formula	space group	case	method	remark	principal ¹⁷O hyperfine value (smallest in size) [MHz]	principal ¹⁷O hyperfine value (middle in size) [MHz]	principal ¹⁷O hyperfine value (largest in size) [MHz]	core-polarization part of the isotropic ¹⁷O hyperfine coupling [MHz]
alpha-alumina	R-3c	calcium at the aluminum position neighboring chlorine at the oxygen position, charge +2, spin 1, about C1 symmetry, nucleus: O with 4 Al at 1.87 to 2.24 Å and 1 O at 2.11 Å, with the most spin	HSE06	-	16.0	16.1	-123	38.9
monoclinic zirconia	P2<sub>1</sub>/c	osmium at the zirconium position, charge +2, spin 1, about C1 symmetry, nucleus: O with 1 Os at 2.02 Å and 3 Zr at 2.24 to 2.39 Å, 2.02 Å from the atom with the most spin	HSE06	-	-4.34	5.03	-14.2	5.00
hafnium oxide	Pca2<sub>1</sub>	titanium at the hafnium position neighboring hydrogen in an interstitial position, charge +2, spin 1/2, about C1 symmetry, nucleus: O with 3 Hf at 2.01 to 2.20 Å, 4.97 Å from the atom with the most spin	HSE06	the electron may be partly the host's own	-0.15	-0.20	-10.1	2.66
monoclinic gallium oxide	-	carbon at the oxygen position neighboring silicon at the gallium position, charge 0, spin 1/2, on the Ga site with 4 O at a mean 1.84 Å and the O site with 3 Ga at a mean 1.87 Å, about C1 symmetry, nucleus: O with 1 Si at 1.67 Å and 2 Ga at 2.01 to 2.06 Å, 2.8 Å from the atom with the most spin	HSE06	-	-5.42	-5.57	-17.2	2.88